Computed values

wurtzite GaN doped with 50% Sc on the cation sites, (0001) growth plane, +2% biaxial strain, disorder represented by a single quasi-random Ga24Sc24N48 supercell by DFT-PBEsol (remark: not checked against measurements) => k_t² 41.4 %